Calculated properties

Compound & Space group & expt. & Functional & Remark & Result \\
\hline
SnGe3 & #115 & - & r2SCAN & - & adhesion work on the Zn(0001) surface (r2SCAN meta-GGA) 0.76 J m-2; wetting ratio W_ad/2γ with Zn(0001) (r²SCAN) 0.982 \\
Ta3Ru/amorphous ZrO2 & - & - & r2SCAN with HSE06 band edges & a learned potential made the glass; doubtful & Φ_Bp 3.90 eV \\
KLaTe2 (10-14) on SrTe (100) & - & - & r2SCAN+rVV10 with HSE06 band edges & - & valence-band offset (KLaTe2 minus SrTe) 0.0654 eV; conduction-band offset (KLaTe2 minus SrTe) -0.173 eV \\
Sc on amorphous Al2O3 & - & - & r2SCAN with HSE06 band edges & a learned potential made the glass; doubtful & Φ_Bp 4.90 eV \\
β-Al0.75In0.5Ga0.75O3/β-Al1.5Ga0.5O3 on β-Al0.5Ga1.5O3(010) & - & - & a dielectric-dependent hybrid with spin–orbit coupling & - & conduction-band offset (β-Al1.5Ga0.5O3 minus β-Al0.75In0.5Ga0.75O3) 1.63 eV; calculated band gap of β-Al0.75In0.5Ga0.75O3 4.94 eV; calculated band gap of β-Al1.5Ga0.5O3 6.78 eV \\
MgZr4O9 & C2/m & - & r2SCAN & - & adhesion work on the Ru(0001) surface (r2SCAN meta-GGA) 0.97 J m-2 \\
amorphous La0.8Zr0.2O1.6 on GaN & - & - & r2SCAN with hybrid band edges & a learned potential made the glass & valence band offset (hole barrier) 0.437 eV \\
face-centered cubic hafnium & - & Hf (P63/mmc): bulk modulus 108 GPa (298 K) & r2SCAN & - & B_0 103 GPa \\
SrTiSi2O7 & #63 & - & r2SCAN & - & magnetic moment per atom 0.00 Bohr magnetons per atom \\
MgF2 (100) on top of MgCO3 (10-14) & - & - & r2SCAN+rVV10 & - & work of separation (WoS) 0.744 J m-2; closest atomic contact across the interface 1.98 Å; interfacial dipole shift 0.507 eV \\
Fm-3m Pb(111) on P63cm YInO3(11-20) & - & - & r2SCAN+rVV10 & - & closest atomic contact across the interface 2.34 Å; interfacial dipole shift 0.235 eV \\
SrCa2O3 & #164 & - & r2SCAN & - & calculated band gap 3.95 eV \\
AlSb/GaSb heterojunction grown on AlAs0.375Sb0.625(110) & - & the interface of GaSb with AlSb: conduction band offset 0.49 eV (AlSb's edge is the higher), valence band offset 0.4 eV (in size) & HSE06 with spin–orbit coupling & - & conduction-band offset (GaSb minus AlSb) 0.0231 eV; valence-band offset (AlSb minus GaSb) -0.408 eV; calculated band gap of AlSb 0.966 eV; calculated band gap of GaSb 0.581 eV \\
Cu2ZnGeS4 (110) on top of Xe (110) & - & - & r2SCAN+rVV10 & - & work of separation (WoS) 0.195 J m-2; closest atomic contact across the interface 3.10 Å; interfacial dipole shift 0.597 eV \\
ZnSnP2 (100) on top of Cs2S3 (010) & - & - & r2SCAN+rVV10 & - & work of separation (WoS) 0.200 J m-2; closest atomic contact across the interface 3.51 Å; interfacial dipole shift 1.47 eV \\
cubic ZrO2 (111) on top of MgGeAs2 (100) & - & - & r2SCAN+rVV10 & - & work of separation (WoS) 0.876 J m-2; closest atomic contact across the interface 1.99 Å; interfacial dipole shift -0.591 eV \\